Calculated properties

r2SCAN gives PtIrLaGe2 (space group P4/nmm) a plasma frequency of 3.93 eV, an RMS Fermi velocity of 5.72 ×10⁵ m/s, a ρλ of 18.5 ×10⁻¹⁶ Ω m², a minimum plasma frequency of 1.85 eV, a maximum plasma frequency of 4.64 eV and a best-axis ρλ of 13.3 ×10⁻¹⁶ Ω m².

r2SCAN gives Sr2FeO3S (space group P4/nmm) a plasma frequency of 2.24 eV, an RMS Fermi velocity of 5.04 ×10⁵ m/s, a ρλ of 52.6 ×10⁻¹⁶ Ω m², a minimum plasma frequency of 0.48 eV, a maximum plasma frequency of 2.72 eV and a best-axis ρλ of 35.7 ×10⁻¹⁶ Ω m².

r2SCAN gives BiAu7Sr2 (space group P-4m2) a plasma frequency of 4.16 eV, an RMS Fermi velocity of 7.11 ×10⁵ m/s, a ρλ of 21.3 ×10⁻¹⁶ Ω m², a minimum plasma frequency of 3.17 eV, a maximum plasma frequency of 4.57 eV and a best-axis ρλ of 18.2 ×10⁻¹⁶ Ω m².

r2SCAN predicts that RuMgB (space group Fddd) has a plasma frequency of 3.06 eV, an RMS Fermi velocity of 4.61 ×10⁵ m/s, a ρλ of 25.6 ×10⁻¹⁶ Ω m², a minimum plasma frequency of 2.90 eV, a maximum plasma frequency of 3.27 eV and a best-axis ρλ of 22.6 ×10⁻¹⁶ Ω m².

r2SCAN predicts that Au4Hf3 (space group I4/mmm) has a plasma frequency of 3.86 eV, an RMS Fermi velocity of 5.58 ×10⁵ m/s, a ρλ of 19.5 ×10⁻¹⁶ Ω m², a minimum plasma frequency of 2.30 eV, a maximum plasma frequency of 4.44 eV and a best-axis ρλ of 14.7 ×10⁻¹⁶ Ω m².

r2SCAN gives Ti6IrN (space group P-1) a plasma frequency of 2.11 eV, an RMS Fermi velocity of 2.05 ×10⁵ m/s, a ρλ of 24.3 ×10⁻¹⁶ Ω m², a minimum plasma frequency of 1.61 eV, a maximum plasma frequency of 2.46 eV and a best-axis ρλ of 19.0 ×10⁻¹⁶ Ω m².

r2SCAN gives Ga2InCa6 (space group Immm) a plasma frequency of 2.20 eV, an RMS Fermi velocity of 2.83 ×10⁵ m/s, a ρλ of 34.3 ×10⁻¹⁶ Ω m², a minimum plasma frequency of 1.79 eV, a maximum plasma frequency of 2.82 eV and a best-axis ρλ of 29.0 ×10⁻¹⁶ Ω m².

r2SCAN predicts that Ti6TaFe5 (space group Immm) has a plasma frequency of 3.55 eV, an RMS Fermi velocity of 2.95 ×10⁵ m/s, a ρλ of 12.8 ×10⁻¹⁶ Ω m², a minimum plasma frequency of 3.26 eV, a maximum plasma frequency of 3.74 eV and a best-axis ρλ of 11.8 ×10⁻¹⁶ Ω m².

r2SCAN+rVV10 gives Bi4Zn3Ca2 (space group Cmce) a plasma frequency of 3.09 eV, an RMS Fermi velocity of 5.47 ×10⁵ m/s, a ρλ of 33.5 ×10⁻¹⁶ Ω m², a minimum plasma frequency of 1.64 eV, a maximum plasma frequency of 4.49 eV and a best-axis ρλ of 18.0 ×10⁻¹⁶ Ω m².

r2SCAN gives Al4Ga2Ba (space group Cmmm) a plasma frequency of 5.63 eV, an RMS Fermi velocity of 9.26 ×10⁵ m/s, a ρλ of 16.0 ×10⁻¹⁶ Ω m², a minimum plasma frequency of 4.28 eV, a maximum plasma frequency of 6.32 eV and a best-axis ρλ of 12.8 ×10⁻¹⁶ Ω m².

r2SCAN predicts that Ga16Pt3Y4 (space group P4/mmm) has a plasma frequency of 3.37 eV, an RMS Fermi velocity of 5.95 ×10⁵ m/s, a ρλ of 27.4 ×10⁻¹⁶ Ω m², a minimum plasma frequency of 2.15 eV, a maximum plasma frequency of 3.84 eV and a best-axis ρλ of 21.6 ×10⁻¹⁶ Ω m².

r2SCAN gives TaFe2Si (space group Cmcm) a plasma frequency of 2.48 eV, an RMS Fermi velocity of 2.21 ×10⁵ m/s, a ρλ of 19.8 ×10⁻¹⁶ Ω m², a minimum plasma frequency of 1.89 eV, a maximum plasma frequency of 2.76 eV and a best-axis ρλ of 16.5 ×10⁻¹⁶ Ω m².